Simulation summary

At the r2SCAN+U level, Cl6 Ga1 K2 Np1 [R3] shows a ΔEf of -2.00 eV per atom.